Crystal & System & Method & Remark & Result \\
\hline
ZrF$_{4}$ in amorphous form & ligand transfer F* + SiHCl(CH3)2 → Cl* + SiHF(CH3)2, which hands Cl to a top Zr atom (originally bonded to 6 F), 1.39 nm² cell & r2SCAN+rVV10 & one site of one small amorphous model & Bader charge of the reacting F atom at the transition state -0.81 e; Bader charge of the reacting Zr atom at the transition state 2.85 e; Bader charge of the reacting Si atom at the transition state 2.91 e; Bader charge of the reacting Cl atom at the transition state -0.64 e \\
LaF3(0001) & ligand transfer F* + Al(CH3)3 → CH3* + AlF(CH3)2, which hands CH3 to a top La atom (originally bonded to 9 F; already with 1 CH3 in place of as many F), 1.33 nm² cell & r2SCAN+rVV10 & - & Bader charge of the reacting F atom at the transition state -0.89 e; Bader charge of the reacting Al atom at the transition state 2.42 e; Bader charge of the reacting C atom at the transition state -0.44 e \\
RuAl(110) with 1.0 F per nm² on the terrace & etch step *RuF + *F → RuF2(g) (the Ru is an adatom, and takes F from the terrace), 1.00 nm² cell & r2SCAN+rVV10 & r2SCAN+rVV10's magnetism here may be an artefact & Bader charge of the reacting F atom at the transition state -0.63 e \\